| Crystal | Space group | Functional | Result |
|---|---|---|---|
| La8Ag2Al | C2/m | DFT (r2SCAN) | La 5d PDOS at E_F (states/eV/La atom) 0.83; La 4f PDOS at E_F (states/eV/La atom) 0.093; Ag 4d PDOS at E_F (states/eV/Ag atom) 0.048; Al 3p PDOS at E_F (states/eV/Al atom) 0.27 |
| hexagonal GaNi2Sc | P6_3/mmc | DFT (r2SCAN) | Sc 3d PDOS at E_F (states/eV/Sc atom) 0.74; Ni 3d PDOS at E_F (states/eV/Ni atom) 0.46; Ga 4s PDOS at E_F (states/eV/Ga atom) 0.033; Ga 4p PDOS at E_F (states/eV/Ga atom) 0.71 |
| orthorhombic AlIr2MgCa2 | Ibam | DFT (r2SCAN) | Ca 3d PDOS at E_F (states/eV/Ca atom) 0.21; Ir 5d PDOS at E_F (states/eV/Ir atom) 0.17; Al 3p PDOS at E_F (states/eV/Al atom) 0.12 |
| Mn4Al11 | P-1 | DFT (r2SCAN) | Mn 3d PDOS at E_F (states/eV/Mn atom) 0.69; Al 3p PDOS at E_F (states/eV/Al atom) 0.11 |
| Ag3PuCl8 | C2/m | r2SCAN+rVV10 | Ag 4d PDOS at E_F (states/eV/Ag atom) 0.92; Pu 6d PDOS at E_F (states/eV/Pu atom) 0.068; Pu 5f PDOS at E_F (states/eV/Pu atom) 0.20; Cl 3p PDOS at E_F (states/eV/Cl atom) 0.44 |
| Y5Co4Si10 | P4/mbm | DFT (r2SCAN) | Y 4d PDOS at E_F (states/eV/Y atom) 0.47; Co 3d PDOS at E_F (states/eV/Co atom) 0.69; Si 3p PDOS at E_F (states/eV/Si atom) 0.22 |
| rhombohedral Al2Zn5Au5 | R-3m | DFT (r2SCAN) | Au 5d PDOS at E_F (states/eV/Au atom) 0.055; Zn 3d PDOS at E_F (states/eV/Zn atom) 0.005; Al 3p PDOS at E_F (states/eV/Al atom) 0.33 |
| YbCr2Si2 | I4/mmm | DFT (r2SCAN) | Yb 5d PDOS at E_F (states/eV/Yb atom) 0.29; Yb 4f PDOS at E_F (states/eV/Yb atom) 3.21; Cr 3d PDOS at E_F (states/eV/Cr atom) 0.45; Si 3p PDOS at E_F (states/eV/Si atom) 0.18 |
| hexagonal In3AuYb3Ge2 | P-62m | DFT (r2SCAN) | Ge 4p PDOS at E_F (states/eV/Ge atom) 0.13 |
| orthorhombic Al7Ag5La | Imm2 | DFT (r2SCAN) | La 5d PDOS at E_F (states/eV/La atom) 0.63; La 4f PDOS at E_F (states/eV/La atom) 0.085; Ag 4d PDOS at E_F (states/eV/Ag atom) 0.047; Al 3p PDOS at E_F (states/eV/Al atom) 0.22 |
| hexagonal Rh3NdSi2 | P6/mmm | DFT (r2SCAN) | Nd 5d PDOS at E_F (states/eV/Nd atom) 0.24; Rh 4d PDOS at E_F (states/eV/Rh atom) 0.20; Si 3p PDOS at E_F (states/eV/Si atom) 0.20 |
| tetragonal Bi2Te | I4_1/amd | r2SCAN+rVV10 | Bi 6s PDOS at E_F (states/eV/Bi atom) 0.030; Bi 6p PDOS at E_F (states/eV/Bi atom) 0.29; Te 5s PDOS at E_F (states/eV/Te atom) 0.006; Te 5p PDOS at E_F (states/eV/Te atom) 0.21 |
| ThMn2Ge2 | I4/mmm | DFT (r2SCAN) | Th 6d PDOS at E_F (states/eV/Th atom) 0.40; Th 5f PDOS at E_F (states/eV/Th atom) 0.11; Mn 3d PDOS at E_F (states/eV/Mn atom) 0.27; Ge 4s PDOS at E_F (states/eV/Ge atom) 0.011; Ge 4p PDOS at E_F (states/eV/Ge atom) 0.074 |
| tetragonal Zn2Ag4La | I4/mmm | DFT (r2SCAN) | La 5d PDOS at E_F (states/eV/La atom) 1.19; La 4f PDOS at E_F (states/eV/La atom) 0.15; Ag 4d PDOS at E_F (states/eV/Ag atom) 0.042; Zn 3d PDOS at E_F (states/eV/Zn atom) 0.006 |
| orthorhombic Sn2PtAc | Cmcm | DFT (r2SCAN) | Ac 6d PDOS at E_F (states/eV/Ac atom) 0.46; Ac 5f PDOS at E_F (states/eV/Ac atom) 0.088; Pt 5d PDOS at E_F (states/eV/Pt atom) 0.24; Sn 5s PDOS at E_F (states/eV/Sn atom) 0.058; Sn 5p PDOS at E_F (states/eV/Sn atom) 0.26 |
| tetragonal RuMnNb6 | I4/mmm | DFT (r2SCAN) | Nb 4d PDOS at E_F (states/eV/Nb atom) 0.56; Mn 3d PDOS at E_F (states/eV/Mn atom) 0.77; Ru 4d PDOS at E_F (states/eV/Ru atom) 0.28 |
| monoclinic Sr2SbO2Te2 | C2/m | r2SCAN+rVV10 | Sr 4d PDOS at E_F (states/eV/Sr atom) 0.068; Sb 5s PDOS at E_F (states/eV/Sb atom) 0.32; Sb 5p PDOS at E_F (states/eV/Sb atom) 0.037; O 2p PDOS at E_F (states/eV/O atom) 0.14; Te 5s PDOS at E_F (states/eV/Te atom) 0.009; Te 5p PDOS at E_F (states/eV/Te atom) 0.23 |
| rhombohedral Au17Ba2 | R-3m | DFT (r2SCAN) | Ba 5d PDOS at E_F (states/eV/Ba atom) 0.22; Au 5d PDOS at E_F (states/eV/Au atom) 0.051 |
| rhombohedral Ir6Ta7 | R-3m | DFT (r2SCAN) | Ta 5d PDOS at E_F (states/eV/Ta atom) 0.90; Ir 5d PDOS at E_F (states/eV/Ir atom) 0.51 |
| cubic Rh2MgSc | Fm-3m | DFT (r2SCAN) | Sc 3d PDOS at E_F (states/eV/Sc atom) 0.32; Rh 4d PDOS at E_F (states/eV/Rh atom) 0.38 |
| NbPd2Pt2 | C2/m | DFT (r2SCAN) | Nb 4d PDOS at E_F (states/eV/Nb atom) 0.91; Pd 4d PDOS at E_F (states/eV/Pd atom) 0.46; Pt 5d PDOS at E_F (states/eV/Pt atom) 0.49 |
| Ru2MnSn | Fm-3m | DFT (r2SCAN) | Ru 4d PDOS at E_F (states/eV/Ru atom) 0.88; Mn 3d PDOS at E_F (states/eV/Mn atom) 0.48; Sn 5s PDOS at E_F (states/eV/Sn atom) 0.018; Sn 5p PDOS at E_F (states/eV/Sn atom) 0.088 |
| orthorhombic Al5Ni3La2 | Cmc2_1 | DFT (r2SCAN) | La 5d PDOS at E_F (states/eV/La atom) 0.77; La 4f PDOS at E_F (states/eV/La atom) 0.11; Ni 3d PDOS at E_F (states/eV/Ni atom) 0.47; Al 3p PDOS at E_F (states/eV/Al atom) 0.51 |
| tetragonal PuGe2 | I4_1/amd | DFT (r2SCAN) | Pu 6d PDOS at E_F (states/eV/Pu atom) 0.40; Pu 5f PDOS at E_F (states/eV/Pu atom) 1.08; Ge 4s PDOS at E_F (states/eV/Ge atom) 0.025; Ge 4p PDOS at E_F (states/eV/Ge atom) 0.15 |